First-principles data

DD-RSH-CAM predicts that substitutional Na on the In site in ordered In0.5Al0.5P (P-4m2) (remark: a charge may not be stable) has an ε(0/-) − E_v of 0.59 eV and an E_c − ε(0/-) of 1.79 eV.

r2SCAN with HSE06 band edges gives substitutional Ru on the Zr site in O4SiZr (I4_1/amd) (at the chemical-potential limit giving the lowest formation energy, Δμ(Ru) = -1.39 eV, Δμ(Zr) = -9.29 eV (elemental references)) (remark: not checked against measurements) a defect formation energy at mid-gap of 2.77 eV.

ωB97M-V/SMD//B3LYP-D4 gives the second intermediate in the aqueous cleavage of the Si-Si bond of Si(OH)3-Si(OH)3 (a cluster model of silicon) by HF (3 further explicit waters, etchant at 1 mol/L, associative path; at this point: with the bond broken and a new group on the center) a q_IAO(central Si) of 1.99 e, a net atomic charge of the leaving Si from IAO population analysis of 0.94 e and a Wiberg bond index (WBI) for the new Si-F bond of 0.61.

RPBE//r2SCAN+rVV10 predicts that the reaction Zr* + 4 F* + 3 HNMe2(g) → ZrF(NMe2)3(g) + 3 HF(g) at the added Zr atom (originally bonded to 6 F) on β-ZrF4(100) carrying one extra ZrF4 formula unit (1.54 nm^2 surface supercell) (remark: r2SCAN+rVV10 missed its lab check on which materials etch) has an overall reaction energy per atom removed of 3.64 eV.

ωB97M-V/SMD//B3LYP-D4 gives the aqueous cleavage of the Si-Si bond of SiH(OH)2-SiH3 (a cluster model of silicon) by HF2⁻ with NH4⁺ (3 further explicit waters, etchant at 1 mol/L, its parts already together, associative path) (remark: this method missed its lab check) a ΔE_elec of the reactant complex vs. separated reactants of -52.7 kJ/mol, an electronic energy of TS1 (Si–F bond formation) relative to the isolated reactants of -15.8 kJ/mol, a first-intermediate (adduct) electronic energy relative to the free reactants of -26.5 kJ/mol, an electronic energy of transition state 2, where the silicon–silicon bond breaks, relative to infinitely separated reactants of 1.1 kJ/mol, an E_elec rel. to isolated reactants (2nd intermediate, bond broken, new group on centre) of -16.6 kJ/mol and an E_rel of TS3 (3 H transfers, electronic energy, zero at isolated reactants) of -8.0 kJ/mol.

r2SCAN+rVV10 predicts that a 6-layer stack of BN in Ab Bc Ab Bc Ca Bc stacking (site order: bottom to top, uppercase = anion) (remark: not checked against measurements) has a wavefunction weight on layer 6 from the bottom at the valence band edge E_v of 0.00 %, a M-valley conduction band edge E_c relative to the vacuum level on the upper side of -1.204 eV, a CBM weight on layer 1 from the bottom of 0.00 %, a CBM weight on layer 2 from the bottom of 4 %, a CBM weight on layer 3 from the bottom of 14 % and a CBM weight on layer 4 from the bottom of 28 %.

TASK on r2SCAN+rVV10 geometries gives a Pca2_1 Hf0.5Zr0.5O2(001) ferroelectric capacitor with RuAl(110) top and bottom electrodes in short circuit (8 cation planes thick, ordered alloy, CsCl-type RuAl strained to fit the film, abrupt single-domain model, polarization counted from cubic fluorite, with 1/2 O added and 1/2 H added for each outermost cation at its top interface, at the top electrode) (remark: the same calculation in r2SCAN+rVV10 missed its lab check; includes any change in the interface's bonding) a change in electron Schottky barrier height on polarization reversal (P away from minus toward the electrode) of -0.18 eV.

PBEsol on HSE06 geometries predicts that substitutional Li on the Al site adjacent to substitutional O on the N site in wurtzite AlN (P6_3mc) (charge +1, spin 1, about Cs symmetry, nucleus: Li with 1 O at 1.94 Å and 3 N at 1.98 to 2.17 Å, part of the defect, 2.17 Å from the atom with the most spin) has a contact hyperfine coupling to the lithium-7 nucleus of -5.47 MHz, an anisotropic ⁷Li hyperfine constant b (A∥ = a + 2b) of -1.21 MHz, an e²qQ/h for ⁷Li of 0.13 MHz and a spin density integrated over the atom's Voronoi cell of 0.068 electrons.

r2SCAN+rVV10 gives a free-standing (111) slab of polar orthorhombic (Pca21) HfO2 with 6 cation layers (polar axis c, with 1 × (OH⁻ added on the positive face and H⁺ added on the negative face), doped with 1 Si for Hf per 45 Å² cell, dopants in the middle layers) (remark: not checked against measurements) a dopant-induced mean bond-vector change of cation layer 1 (layers counted from the polarization's positive face) of 0.01 angstrom, a dopant-induced mean bond-vector change of cation layer 2 (layers counted from the polarization's positive face) of 0.03 angstrom, a dopant-induced mean bond-vector change of cation layer 3 (layers counted from the polarization's positive face) of 0.11 angstrom, a dopant-induced mean bond-vector change of cation layer 4 (layers counted from the polarization's positive face) of 0.32 angstrom, a dopant-induced mean bond-vector change of cation layer 5 (layers counted from the polarization's positive face) of 0.14 angstrom and a dopant-induced mean bond-vector change of cation layer 6 (layers counted from the polarization's positive face) of 0.03 angstrom.

HSE06 on r2SCAN geometries gives an O atom (bonded to 4 In; 3.24 Å from the defect) at an O vacancy holding one H (charge -1; as H on metal; the missing O was bonded to 3 In and 1 Ga; nearest metals Ga at 1.7 Å, In at 1.9 Å, In at 2.4 Å, In at 2.5 Å and In at 3.6 Å) in amorphous indium gallium oxide with an atomic In:Ga ratio of 3:1 (remark: such values missed their lab check; a learned potential made the glass; it may ionize in a larger cell; metals trap two of the electrons, and in HSE06 such forms are almost never as stable as charge +1) a ¹⁷O NMR quadrupolar coupling parameter C_Q of -2.28 MHz.

r2SCAN on r2SCAN+rVV10 geometries predicts that the adsorbed product of the step O-SiMe2(OMe)* + O3 → O-SiMe(OMe)(OOOMe)* (earlier: SiMe2(OMe)2 binds at O-H and loses OMe as MeOH) on (101) surface of α-cristobalite SiO2 with a single-silanol density of 4.9 nm⁻² (adsorbed at a surface density of 0.61 × 10¹⁴ per cm²) (remark: the product may have lower forms) has a ΔE_vac (adsorbate-covered minus adsorbate-free surface) of -0.55 eV.

r²SCAN gives an O atom (bonded to 1 In, 1 Ga and 2 Zn at 1.86 to 2.25 Å) in a-In–Ga–Zn–O with cation ratio In:Ga:Zn = 5:1:6 (melt-quench model no. 7, without defects) (remark: such values missed their lab check; a learned potential made the glass; the sign means little, as η is near 1) a ¹⁷O NMR quadrupolar coupling parameter C_Q of 3.77 MHz and an asymmetry parameter η of the electric field gradient tensor of 0.92.

r²SCAN gives an O atom (of a hydroxyl; neighbours Ga at 2.00 Å (which has 5 O), Zn at 2.00 Å (4 O), Zn at 2.12 Å (4 O); H at 0.981 Å; 0.98 Å from the defect) at interstitial H (charge -1; as a hydroxyl; nearest metals Zn at 2.4 Å, Ga at 2.5 Å, Zn at 2.6 Å, Ga at 2.6 Å and In at 3.1 Å) in a-In–Ga–Zn–O with cation ratio In:Ga:Zn = 1:4:1 (remark: not checked against measurements; a learned potential made the glass; metals trap two of the electrons, and in HSE06 such forms are almost never as stable as charge +1; includes a lasting rearrangement of the glass; without the cell's charged background, about 0.2 eV higher per unit of positive charge; with the core hole its sign may differ) a ΔE_B(O 1s, initial state) with respect to the pristine-film O average of 0.61 eV and a defect-induced initial-state shift in the O 1s binding energy of the same atom of 1.06 eV.

LDA on r2SCAN+rVV10 geometries predicts that a shorted capacitor of polar (Pca21) Hf0.5Zr0.5O2 (111) between Ru(0001) electrodes (6 cation planes thick, ordered alloy, hcp Ru strained to fit the film, abrupt single-domain model, polarization counted from cubic fluorite, with Sc in place of all the outermost cations and 1/2 O removed for each outermost cation at its top interface, polarized toward the top interface) (remark: not checked against measurements) has an out-of-plane electric field E_film (negative if opposed to the polarization P) of 2.0 MV/cm.

PBEsol on r2SCAN geometries predicts that substitutional Ag on the Ni site in Ni3Si (Pm-3m) (remark: not checked against measurements) has a defect formation energy of dissolved Ag, chemical potentials fixed by bulk Ag and bulk Ni of 1.79 eV.

r2SCAN+rVV10 predicts that an In atom (in C2H6In; bonded to 2 C, and to 2 O of the surface) of the adsorbed product of the step O-H* + InMe3 → O-InMe2* + CH4 on hydroxylated monoclinic ZrO2(-111) slab carrying 2.3 terminal OH groups, 2.3 bridging OH groups and 2.3 H2O molecules per square nanometer of surface (adsorbed at a surface density of 0.75 × 10¹⁴ per cm²) (remark: the product may have lower forms) has a min. In-C bond distance of 2.15 angstrom, a maximum bond distance r_max(In–C) of 2.16 angstrom, a distance from In to the nearest surface O atom of 2.14 angstrom, a maximum In–O bond distance to the substrate of 2.21 angstrom and a height above the topmost non-hydrogen atom of the adsorbate-free surface of 1.2 angstrom.

r2SCAN+rVV10 predicts that HBr adsorbed on fluorinated bixbyite Y2O3(111) with 9.3 F per nm² (intact molecule, surface coverage 0.52 nm^-2) (remark: partly dissociated, with a bond stretched by over 18%; one of several forms of this termination; at best metastable, as a reacted form is lower in r2SCAN+rVV10; a bond of the surface opens) has a shortest interfacial Br-Y bond, adsorbate Br to substrate Y of 3.04 angstrom, a shortest interfacial H-F bond, adsorbate H to substrate F of 1.12 angstrom, a length of the shortest Br-H···F H-bond, measured from the adsorbate H atom to the acceptor of 1.12 angstrom and a largest change in bromine-hydrogen bond length on adsorption of 0.275 angstrom.

r²SCAN gives boron substituting for carbon with added hydrogen close to the interface of SiO2 with the (0001) and (000-1) faces of 4H-SiC (3.8 Å inside 4H-SiC from interface 1, SiO2/4H-SiC on the (0001) Si face) (remark: one site in one model; a metastable level in HSE06; the passivant doesn't stay bonded at the defect; the same calculation in HSE06 missed its lab check) an E(-1/-2) − E_V in terms of the 4H-SiC valence band edge of 1.88 eV.

HSE predicts that substitutional Au on the Ga site in beta-Ga2O3 (gallium site having 6 oxygen neighbours, mean distance 2.00 Å, excess of spin-up over spin-down worth 1 μB at charge -1 and 0 μB at charge -2) (remark: it has rearranged away from the named sites) has an ε(-/2-) − E_v of 3.61 eV and an E_c − ε(-/2-) of 0.60 eV.

HSE06 on r2SCAN geometries gives an In atom (bonded to 7 O at 2.15 to 2.50 Å) in amorphous indium zinc oxide with an atomic In:Zn ratio of 2:1 (melt-quench model no. 4, without defects) (remark: such values missed their lab check, which had only other elements; a learned potential made the glass) a ¹¹⁵In C_Q of 141 MHz.

rev-vdW-DF2 predicts that F diffusion from a deeper to a shallower site at Si/Ti-terminated Ti5Si3(0001) (adsorbate density 10.4 F nm⁻² (5/cell), subsurface-to-surface path of the weakest-bound atom between its lowest-energy sites, initial depth up to 2.15 Å, remaining adsorbates on the surface) (remark: not checked against measurements) has an overall activation energy (no ZPE) of 2.42 eV, a ZPE correction to the activation energy of -0.01 eV and a preexponential factor A at 300 °C of 5e+12 s⁻¹.

CCSD(T)//ωB97X-D3(BJ) predicts that the gas-phase dissociative ionization e⁻ + HfCl2(NMe2) → HfCl2 + NMe2⁺ (rearranged) + 2 e⁻ (remark: not checked against measurements; spin-contaminated) has an E_th (thermochemical, 0 K) of 9.84 eV.

PBEsol (partly with r2SCAN force constants) + T-matrix and Boltzmann transport predicts that substitutional vanadium on the In site in cubic AsIn (F-43m) (neutral defect with 2 unpaired electrons, concentration 1 × 10²⁰ cm⁻³) (remark: the same calculation in r2SCAN missed its lab check; leaves out scattering by the defect's spin or reorientation; the host's gap nearly or wholly closes in this functional) has a phonon thermal conductivity at 300 K with mean free paths limited to 20 nm by boundary scattering of 2.67 W/m-K, a phonon thermal conductivity at 300 K with mean free paths limited to 100 nm by boundary scattering of 5.23 W/m-K and a phonon thermal conductivity at 300 K with mean free paths limited to 1000 nm by boundary scattering of 9.75 W/m-K.

LAK on r2SCAN geometries predicts that a Ga atom (bonded to 5 O; to 4 O without the defect; 3.98 Å from the defect) at an O vacancy holding one H (charge -1; as H on metal; the missing O was bonded to 2 In, 1 Ga and 1 Zn; nearest metals Zn at 1.8 Å, Ga at 2.0 Å, In at 2.2 Å, In at 2.6 Å and In at 3.3 Å) in a-In–Ga–Zn–O with cation ratio In:Ga:Zn = 3:2:1 (remark: such values missed their lab check; a learned potential made the glass; it may ionize in a larger cell; metals trap two of the electrons, and in HSE06 such forms are almost never as stable as charge +1; includes a lasting rearrangement of the glass) has a ⁷¹Ga QCC (C_Q) of 9.1 MHz.